Q: What does r²SCAN+rVV10 with HSE06 band edges give for P4/nmm NdOCl(001)/P-6m2 InSe(0001) (remark: 4f levels left out)?
A: The VBO (film relative to the substrate) is -2.36 eV and the CBO (film relative to the substrate) is 2.48 eV.

Q: What does r²SCAN+rVV10 give for R-3c LaAlO3(11-20) grown on Cc Cu2GeS3(010)?
A: The interfacial work of separation is 1.20 J m-2, the shortest distance across the interface is 1.85 Å and the potential step due to the interface dipole is -1.73 eV.

Task: estimate the r²SCAN+rVV10 result for P213 ZrOS(110) on I4mm BaSrTi2O6(100) [perovskite (110)].
Answer: interfacial work of separation 1.55 J m-2, shortest distance across the interface 2.18 Å and potential step due to the interface dipole 1.71 eV

Task: estimate the r²SCAN+rVV10 result for P-4m2 AlGaAs2(100) [zincblende (110)] on Fm-3m HfO2(110).
Answer: interfacial work of separation 1.25 J m-2, shortest distance across the interface 1.71 Å and potential step due to the interface dipole 2.54 eV

Task: estimate the r²SCAN with HSE06 band edges result for the PdSc/amorphous SiO2 interface (remark: a learned potential made the glass; doubtful).
Answer: p-type Schottky barrier 5.76 eV

Q: What does r²SCAN+rVV10 with HSE06 band edges give for Pm-3m YZn(100) on Pc Ag2ZnSiO4(010) (remark: this method failed a lab check: a barrier's change between two metals on one substrate)?
A: The n-type Schottky barrier is 0.0937 eV and the p-type Schottky barrier is 2.08 eV.

Task: estimate the r²SCAN+rVV10 result for Pm-3m RbMnF3(100) grown on Fm-3m SrS(100).
Answer: interfacial work of separation 1.34 J m-2, shortest distance across the interface 2.42 Å and potential step due to the interface dipole 0.0359 eV

Task: estimate the HSE06+SOC result for the AlP/GaP heterojunction, (001) orientation, at the in-plane lattice constant of GaAs0.5625P0.4375.
Answer: CBO (second layer relative to the first layer) 0.432 eV, VBO (first layer relative to the second layer) -0.630 eV, theoretical energy gap of the first layer 2.07 eV and theoretical energy gap of the second layer 1.87 eV
Measurements on the interface of AlP with GaP (zincblende) find a valence band offset of 0.55 eV (GaP's edge is the higher).

Q: What does r²SCAN+rVV10 with HSE06 band edges give for Fm-3m K2Se(110)/Pnnm FeP2(001), coincidence cell 2?
A: The VBO (film relative to the substrate) is -1.12 eV and the CBO (film relative to the substrate) is 0.226 eV.

Task: estimate the r²SCAN+rVV10 result for Cmcm TlI(001) on Cmcm InVO4(010), fit 2.
Answer: interfacial work of separation 0.630 J m-2, shortest distance across the interface 2.50 Å and potential step due to the interface dipole -1.92 eV

Task: estimate the HSE06+SOC result for the Mg0.125Cd0.125Zn0.75O/Mg0.1875Cd0.125Zn0.6875O heterojunction, (10−10) orientation, at the in-plane lattice constant of ZnO.
Answer: CBO (second layer relative to the first layer) 0.0232 eV, theoretical energy gap of the first layer 2.42 eV and theoretical energy gap of the second layer 2.53 eV

Q: What does r²SCAN+rVV10 give for orthorhombic Cu3Sr2O5 (space group No. 65)?
A: The mass density is 5.71 g/cm3, the energy above the lowest-energy combination of other phases is 6 meV per atom and the E_coh per atom is 4.80 eV per atom.